Calculated properties

Task: estimate the rev-vdW-DF2 result for an ultrathin sheet of ZrPtS2Se2 (Pm) (2 monolayers).
Answer: computed electronic band gap 0.42 eV

Q: What does GGA-PBE give for the HgZnSeTe(11-20) surface (R3m) (slab thickness = 6.6 Å)?
A: The computed electronic band gap is 1.16 eV.

Q: What does r2SCAN+rVV10 give for rhombohedral CdSnO3?
A: The computed electronic band gap is 1.69 eV.
As measured, it has a band gap of 3.07 eV (ilmenite).

Q: What does HSE06@PBE give for an ultrathin sheet of ZnCl2 (R-3m) (2 monolayers)?
A: The computed electronic band gap is 5.88 eV.

Q: What does DFT-LDA give for the TaNiAl2(100) surface (I-4m2) (slab thickness = 7.5 Å)?
A: The computed electronic band gap is 0.00 eV.

Q: What does B3LYP give for Mg6As2BiSb (Fmm2)?
A: The computed electronic band gap is 1.13 eV.

Q: What does r²SCAN give for the Fe2P-type Pt2Ge(10-10) surface (slab thickness = 11.8 Å)?
A: The computed electronic band gap is 0.00 eV.

Q: What does r2SCAN+D3(BJ) give for BiSbSe3 (R3m)?
A: The computed electronic band gap is 0.15 eV.

Q: What does GGA-PBEsol give for SnPbZrTiO6 (Pmm2)?
A: The computed electronic band gap is 1.49 eV.

Task: estimate the r2SCAN+rVV10 result for the Ag2Ni3Sn2(010) surface (Cm) (slab thickness = 10.0 Å).
Answer: computed electronic band gap 0.00 eV

Task: estimate the DFT-LDA result for the (11-20) surface of GeSi3C3Sn (P3m1) (5.0 Å film).
Answer: computed electronic band gap 0.00 eV

Q: What does r²SCAN give for Hf5Zr3C2N6 (Pm)?
A: The computed electronic band gap is 0.00 eV.